Calculated properties

Sb2Se3, two-dimensional crystal
functional: PBE
theoretical band gap: 0.5 eV

(11-20) GaAlSb2 surface (R3m), 4.4 Å film
functional: PBE
EA: 3.8 eV

SnGeSiN4 (Cm), neutral Ge vacancy (V_{Ge}) (6-fold site), 28-atom cell, from the pure elements
functional: LDA
remark: doubtful: it includes the strain energy of another functional's geometry
energy of formation: 7.1 eV

Zn5CdSe3Te3 (P31m)
functional: PET-MAD-S 1.6 (machine-learned potential)
average volume per atom: 27 Å^3/atom

SiGeCO2 (C222_1)
functional: optB88-vdW
remark: doubtful
hole effective mass (harmonic mean over directions): 1.118 m_0

PbCO3, thin (010)-oriented layer, about 8 Å thick, with S for the outermost O
functional: PW91
EA: 3.2 eV

Sn2SSe (R-3m), Sb substituting for Se, 1 in 7
functional: RPBE
remark: doubtful: it includes the strain energy of another functional's geometry
substitution energy: 0.9 eV

Hf3S2Se2Te2, As substituting for Te (As_{Te}) in a sheet, 1 in 6
functional: r2SCAN
remark: doubtful
workfunction: 5.6 eV

(001) MgO surface, 12.6 Å film
functional: rSCAN
remark: doubtful: it includes the strain energy of another functional's geometry
surface energy: 1.1 J m⁻²
experimental value: surface energy 1.2 J/m² ((001) face, extrapolated to 0 K, cleavage or contact angle)

TiTaC2 (Pmm2), neutral Ta vacancy, 32-atom cell
functional: PBE
average displacement of first-nearest-neighbor atoms away from the defect site: 0.151 Å
displacement d_max of the most displaced host atom: 0.288 Å

WMoGeSi3 (P4mm), (110) surface, 6.8 Å film
functional: PBEsol
workfunction: 4.4 eV

(11-20) LiNbO2 surface (P6_3/mmc), 7.2 Å film
functional: PBE
EA: 2.7 eV

(110) chalcopyrite AgInS2 surface, 6.2 Å film
functional: PBEsol
theoretical minimum direct energy gap: 1.491 eV
experimental value: bulk AgInS2 (chalcopyrite, I-42d): band gap 1.9 eV (298 K, low-temperature form)

HfO2, thin (100)-oriented layer, about 12 Å thick
functional: WC
EA: 3.9 eV

WMoTe4 (P21/m)
functional: PBE+D3(BJ)
bulk modulus B_0: 54 GPa

(010) Ga2AlPAs2 surface (Imm2), 6.0 Å film
functional: PBEsol
EA: 4.9 eV

Mg2CdZn3O6 (Pm)
functional: PBE
density: 5.916 g/cm3
average nearest-neighbor distance ⟨d_NN⟩: 2.146 Å
lattice constant a: 5.383 Å
b: 3.098 Å
c: 7.629 Å
cell angle beta (conventional cell): 90.11 degrees

Bi3Se4 (R-3m), two-dimensional crystal, 1 layer
functional: PBE+D3(BJ)
ΔH_f: -0.3 eV per atom

NiB (Cmcm), neutral N interstitial, 24-atom cell
functional: rev-vdW-DF2
mean density of states in a window of roughly ±0.4 eV centred on E_F: 0.349 states/eV per atom

(010) MgSiP2 surface (Pna2_1), 4.0 Å film
functional: PBEsol
EA: 4.3 eV

Ti2S3Se (Cm), two-dimensional crystal, 1 layer
functional: LDA
ΔH_f: -1.2 eV per atom

BaSnF4 (P4/nmm), sheet, 1 layer
functional: RPBE+D3
remark: doubtful: it includes the strain energy of another functional's geometry
ΔH_f: -3.0 eV per atom

CdZnTe2 (P-4m2), neutral Te vacancy, 32-atom cell, from the pure elements
functional: MACE-MPA-0 (machine-learned potential)
energy of formation: 2.4 eV

MgCdZn2O4 (Amm2)
functional: SevenNet-l3i5 (machine-learned potential)
remark: without LO-TO splitting
top zone-centre optical mode: 551 cm⁻¹